Computed values

| Compound | System | Theory | Remark | Result |
|---|---|---|---|---|
| a-Si3N4 with 4.3 NH2/nm² and 4.3 NH/nm² | reaction N-H* + MoCl5 → N-MoCl4* + HCl at a full inhibitor layer of butyltrihydroxysilane (bound by Si(nBu)(OH)3 + NH2* → SiC4H11O3* + NH3; 3.4 per nm²), 1.16 nm² cell, gas at 10 Pa | transition-state theory on HSE06-D3(BJ)//r²SCAN+rVV10 | not checked against measurements; a higher saddle may lie on the way; from a constrained structure, not a true saddle; its edge-sharing tetrahedra may be unusually reactive; its electronic state is in doubt; one patch of a glass that a learned potential made; the slab has a lower form; with estimated vibrations | log10 of the forward rate constant from the adsorbed state (s⁻¹) at 400 °C -9.8 |
| NH2/H-terminated Si(100)-(2×1) (one of each per dimer, all NH2 on the same side of the dimer row) | reaction MoCl5 → MoCl5* (in which the surface's Si-Si bond parts), 1.18 nm² cell | rev-vdW-DF2//r²SCAN+rVV10 | r2SCAN+rVV10 missed its lab check on barriers; includes a rearrangement of the surface; the adsorbed molecule has a nearly broken bond | barrier height measured from the adsorbed state 1.52 eV |
| methylated amorphous SiO2 with 2.8 Si-CH3/nm² and 1.4 OH/nm² (model of SiOCH) | reaction O-H* + Ru(acac)2(CO)2 → O-Ru(acac)(CO)2* + Hacac (Ru(acac)2(CO)2 = bis(acetylacetonato)dicarbonylruthenium) at a full inhibitor layer of acetic acid (bound by AcOH + OH* → C2H3O2* + H2O; 0.7 per nm²), 1.45 nm² cell, gas at 10 Pa | transition-state theory on optB88-vdW//r²SCAN+rVV10 | not checked against measurements; crowded by its periodic images; from a constrained structure, not a true saddle; one patch of a glass that a learned potential made; the slab may have a lower form; the top may be a constrained point on the way into the layer; with estimated vibrations | log10(r_net / s⁻¹) per site at 150 °C, competing reactions neglected -13.1; log10(r_net / s⁻¹) per site at 250 °C, competing reactions neglected -11.0; log10(r_net / s⁻¹) per site at 350 °C, competing reactions neglected -9.7 |
| hydroxylated hexagonal La2O3(0001), with 10.0 OH per nm² | reaction MoCl5 → MoCl4* + Cl* at a full inhibitor layer of butanethiol (bound by BuSH + OH* → C4H9S* + H2O; 5.8 per nm²), 1.20 nm² cell, gas at 10 Pa | transition-state theory on optB88-vdW//r²SCAN+rVV10 | not checked against measurements; a structure isn't fully relaxed; a surface atom is drawn up, over an unknown barrier; from a constrained structure, not a true saddle; the slab has a lower form; the surface has many forms, and lower ones may exist; with estimated vibrations | log10 of the forward rate constant from the adsorbed state (s⁻¹) at 400 °C -17.5 |
| TiN(100) (clean surface) | reaction SiMe2(C2H4CF3)(NMe2) → C7H15F3NSi* + H* (by C-H scission, on the surface's metal atoms; SiMe2(C2H4CF3)(NMe2) = (dimethylamino)dimethyl(3,3,3-trifluoropropyl)silane), 1.16 nm² cell | rev-vdW-DF2//r²SCAN+rVV10 | not checked against measurements | reaction energy to the adsorbed products, relative to the separated reactants -0.70 eV |
| bare cobalt(0001) | reaction CoCp(CO)2 → Co(C5H5)(CO)* + CO* (CoCp(CO)2 = dicarbonyl(cyclopentadienyl)cobalt) at a full inhibitor layer of (dimethylamino)trimethylsilane (bound by SiMe3(NMe2) → SiC5H14N* + ½ H2; 2.0 per nm²), 1.47 nm² cell, gas at 10 Pa | transition-state theory on rev-vdW-DF2//r²SCAN+rVV10 | not checked against measurements; from a constrained structure, not a true saddle; the product can fall back, so it assumes a further step that takes 1 s; with estimated vibrations | log10(r_net / s⁻¹) per site at 150 °C, competing reactions neglected 1.5; log10(r_net / s⁻¹) per site at 250 °C, competing reactions neglected 1.2; log10(r_net / s⁻¹) per site at 350 °C, competing reactions neglected -0.5 |
| amorphous WO3 with 4.1 OH per nm² (a model of tungsten's native oxide), carrying the product of O-H* + Mo(NtBu)2(NMe2)2 → O-Mo(NtBu)2(NMe2)* + HNMe2 | reaction Mo(NtBu)2(NMe2)* + H2 → MoH(NtBu)2* + HNMe2, 1.46 nm² cell, gas at 10 Pa | transition-state theory on optB88-vdW//r²SCAN+rVV10 | not checked against measurements; one patch of a glass that a learned potential made; the precursor's own reaction is doubtful | log10(r_net / s⁻¹) per site at 150 °C, competing reactions neglected -13.2; log10(r_net / s⁻¹) per site at 250 °C, competing reactions neglected -10.1; log10(r_net / s⁻¹) per site at 350 °C, competing reactions neglected -8.1; log10(r_net / s⁻¹) per site at 450 °C, competing reactions neglected -6.6 |
| AlN(0001), with NH2 on three in four of the top Al atoms and NH3 on the rest, carrying the product of N-H* + RuCp2 → N-Ru(C5H5)* + CpH | reaction Ru(C5H5)* + H2 → RuH* + CpH, 1.00 nm² cell, gas at 10 Pa | transition-state theory on optB88-vdW//r²SCAN+rVV10 | not checked against measurements; a structure isn't fully relaxed; the polar slab has an unscreened field; the reference surface relaxed to a lower form | Arrhenius activation energy for desorption of the gaseous product at 250 °C 2.19 eV; base-10 logarithm of the product desorption rate constant in s⁻¹ at 250 °C -3.1 |
| bare Cu(111) | reaction [C6H6N]* + TiI4 → I* + [C6H6N]TiI3 at a full inhibitor layer of aniline (bound by aniline → C6H6N* + ½ H2; 5.4 per nm²), 1.48 nm² cell | r²SCAN+rVV10 | not checked against measurements; a lower path may exist; from a constrained structure, not a true saddle | TS energy relative to separated reactants 6.08 eV; barrier height measured from the adsorbed state 6.55 eV |
| bare Ru(0001) | reaction Ru(tmm)(CO)3 → Ru(tmm)(CO)2* + CO* (Ru(tmm)(CO)3 = tricarbonyl(trimethylenemethane)ruthenium) at a full inhibitor layer of diethyl disulfide (bound by Et2S2 → 2 C2H5S*; 2.5 per nm²), 1.57 nm² cell | optB88-vdW//r²SCAN+rVV10 | not checked against measurements; from a constrained structure, not a true saddle; the inhibitors move aside, over an unknown barrier; the top may be a constrained point on the way into the layer | TS energy relative to separated reactants 0.52 eV; ΔE‡ shift of the TS level by the inhibitor (inhibited − uninhibited, best site on each) 3.67 eV |
| Si0.5Ge0.5(100)-(2×1), with one Cl on each dimer atom | GeCl4 adsorbed, 1.22 nm² cell | transition-state theory on optB88-vdW//r²SCAN+rVV10 | not checked against measurements; one random arrangement of the alloy | log10 of the rate coefficient for molecular desorption in s⁻¹ at 150 °C 12.2; log10 of the rate coefficient for molecular desorption in s⁻¹ at 250 °C 12.9 |
| Cu2O(100) with 5.6 bridging OH per nm² (a model of copper's native oxide), carrying the product of O-H* + Mo(NMe2)4 → O-Mo(NMe2)3* + HNMe2 | reaction Mo(NMe2)3* + H2 → MoH(NMe2)2* + HNMe2, 1.43 nm² cell | rev-vdW-DF2//r²SCAN+rVV10 | not checked against measurements; a structure isn't fully relaxed | reaction energy from the separated reactants to the separated products 0.89 eV; ΔE_des (gaseous product) 0.82 eV |
| a-Si2N2O with NH2, OH and NH surface densities of 1.7, 3.4 and 3.4 nm⁻² | reaction N-H* + MoCl5 → N-MoCl4* + HCl, 1.18 nm² cell, gas at 10 Pa | transition-state theory on optB88-vdW//r²SCAN+rVV10 | r2SCAN+rVV10 missed its lab check on sticking probabilities; its edge-sharing tetrahedra may be unusually reactive; one patch of a glass that a learned potential made; the slab has a lower form; with estimated vibrations | log10 γ (γ = reaction probability per collision) at 250 °C -1.0 |
| bare Rh(111) | reaction MoO2Cl2 → MoO2Cl* + Cl* at a full inhibitor layer of (dimethylamino)trimethylsilane (bound by SiMe3(NMe2) → SiC5H14N* + ½ H2; 2.0 per nm²), 0.99 nm² cell, gas at 10 Pa | transition-state theory on rev-vdW-DF2//r²SCAN+rVV10 | not checked against measurements; its electronic state is in doubt; r2SCAN+rVV10's magnetism here may be an artefact; the product can fall back, so it assumes a further step that takes 1 s; with estimated vibrations | log10(r_net / s⁻¹) per site at 250 °C, competing reactions neglected 2.4; log10(r_net / s⁻¹) per site at 400 °C, competing reactions neglected 2.9; log10(r_net / s⁻¹) per site at 550 °C, competing reactions neglected 0.2 |
| OH-terminated amorphous Al2O3 (7.2 OH nm⁻²) | reaction C4H7O2* + H2 → nPrCOOH + H* at a full inhibitor layer of butanoic acid (bound by nPrCOOH + OH* → C4H7O2* + H2O; 4.5 per nm²), 1.11 nm² cell | HSE06-D3(BJ)//r²SCAN+rVV10 | r2SCAN+rVV10 missed its lab check on layers' densities and losses; one patch of a glass that a learned potential made; the reference surface relaxed to a lower form; the slab has a lower form | reaction energy to the adsorbed products, relative to the separated reactants 1.17 eV; reaction energy from the separated reactants to the separated products 1.94 eV; ΔE_des (gaseous product) 0.78 eV |
| bare W(110) | reaction Hf(NMe2)4 → Hf(NMe2)3* + NMe2* (Hf(NMe2)4 = tetrakis(dimethylamido)hafnium) at a full inhibitor layer of (dimethylamino)dimethyl(octyl)silane (bound by SiMe2(nOct)(NMe2) → SiC11H26N* + CH3*; 1.3 per nm²), 1.48 nm² cell, gas at 10 Pa | transition-state theory on optB88-vdW//r²SCAN+rVV10 | not checked against measurements; a product has no bond to the surface, and might desorb; an unconfirmed saddle; includes a rearrangement of the surface; its electronic state is in doubt; the inhibitors move aside, over an unknown barrier; the product can fall back, so it assumes a further step that takes 1 s; with estimated vibrations | log10(r_net / s⁻¹) per site at 150 °C, competing reactions neglected -19.3; log10(r_net / s⁻¹) per site at 250 °C, competing reactions neglected -17.0; log10(r_net / s⁻¹) per site at 350 °C, competing reactions neglected -15.5 |
| amorphous MoO3, OH coverage 4.1 nm⁻² (native MoOx model) | reaction O-H* + Ru(cymene)(chd) → O-Ru(cymene)(chd·H)* (Ru(cymene)(chd) = (1,3-cyclohexadiene)(p-cymene)ruthenium), 1.46 nm² cell | r²SCAN+rVV10 | not checked against measurements; one patch of a glass that a learned potential made | energy of the adsorbed products relative to the separated reactants, with surface annealing -1.26 eV |
| bare cubic TaN(100), distorted | MoO2Br2 adsorbed, 1.54 nm² cell, gas at 10 Pa | transition-state theory on r²SCAN+rVV10 | not checked against measurements; the ideal slab's distortion is peculiar to this cell | log10 of the equilibrium fractional coverage of the molecular (non-dissociated) precursor state at 250 °C, ignoring its reactions 0.0 |
| hydroxylated wurtzite ZnO(0001) (5.6 bridging OH/nm²) | reaction [C6H5N]H* + MoCl5 → [C6H5N]MoCl4* + HCl at a full inhibitor layer of aniline (bound by aniline + OH* → C6H6N* + H2O; 4.9 per nm²), 1.44 nm² cell | HSE06-D3(BJ)//r²SCAN+rVV10 | not checked against measurements; from a constrained structure, not a true saddle; the polar slab has an unscreened field | TS energy relative to separated reactants 3.19 eV |
| bare molybdenum(110) | reaction MoF6 → MoF4* + F* + F* at a full inhibitor layer of butanal (bound by butanal → C4H7O* + ½ H2; 5.9 per nm²), less one molecule per cell,, 1.54 nm² cell | r²SCAN+rVV10 | not checked against measurements; the inhibitors move aside, over an unknown barrier | reaction energy to the adsorbed products, relative to the separated reactants -3.16 eV |
| hydroxylated ZrO2(-111) in the monoclinic phase, with 4.5 bridging OH/nm² | (2,4-dimethylpentadienyl)(ethylcyclopentadienyl)ruthenium adsorbed, 1.33 nm² cell | r²SCAN+rVV10 | not checked against measurements | adsorption energy for molecular (undissociated) adsorption, negative if favorable -1.05 eV |
| OH-terminated amorphous HfO2 (6.7 OH nm⁻²) | tetrakis(dimethylamido)hafnium adsorbed on a full inhibitor layer of isopropanol (bound by iPrOH + OH* → C3H7O* + H2O; 5.0 per nm²), 1.19 nm² cell, gas at 10 Pa | transition-state theory on optB88-vdW//r²SCAN+rVV10 | not checked against measurements; one patch of a glass that a learned potential made; with estimated vibrations | log10 of the equilibrium fractional coverage of the molecular (non-dissociated) precursor state at 250 °C, ignoring its reactions -6.5 |
| Si(100)-(2×1), with one H on each dimer atom versus amorphous Si3N4 with 4.3 NH2 and 4.3 NH per nm² | initial uptake of bis(acetylacetonato)dioxomolybdenum with no inhibitor, precursor at 10 Pa | transition-state theory on r²SCAN+rVV10 (no better than guessing on published processes) | this method missed its lab check on sticking probabilities; first steps on ideal surfaces, not a film's selectivity; one patch of a glass that a learned potential made; the limits are for a further step that takes 1 s or no time; the slab has a lower form; this approach missed its lab check on selectivity; uptake on Si3N4 may be too low | log10(uptake rate on H-terminated Si / uptake rate on Si3N4) at 350 °C (lower bound) -4.4; upper bound on log10 of the ratio of the uptake rate on H-terminated Si to that on Si3N4 at 350 °C -2.7 |
| model ruthenium native oxide, disordered RuO2 on Ru(0001), OH density 3.8 per nm² | H2O adsorbed on a full inhibitor layer of (dimethylamino)trimethylsilane (bound by SiMe3(NMe2) + H* → SiC3H9* + C2H7N; 2.5 per nm²), 1.57 nm² cell | transition-state theory on optB88-vdW//r²SCAN+rVV10 | r2SCAN+rVV10 missed its lab check on layers' densities and losses; its electronic state is in doubt; one patch of a glass that a learned potential made | Arrhenius Ea for molecular desorption at 250 °C 0.70 eV; log10 of the rate coefficient for molecular desorption in s⁻¹ at 150 °C 8.9; log10 of the rate coefficient for molecular desorption in s⁻¹ at 250 °C 10.5; log10 of the rate coefficient for molecular desorption in s⁻¹ at 350 °C 11.5; log10 of the rate coefficient for molecular desorption in s⁻¹ at 450 °C 12.3 |